Simulation summary

Formula, Space group, System, Theory, Remark, Electron effective mass [m_e]
Hg3AsSe4I, "P6_3mc, hexagonal", at p = 4.5 GPa, GLLB-SC, "doubtful: the k-points may have missed a band edge, or a crossing of bands", 0.17
CaPbZrTiO6, "Aem2, orthorhombic", -, DFT (PBEsol), doubtful, 0.80
ordered WS0.5Se1.5, "Pmn2_1, orthorhombic", -0.75% biaxial strain parallel to (001), DFT-LDA, doubtful, 0.43
AsNbO4, "P-1, triclinic", -, DFT (PBEsol), -, 1.52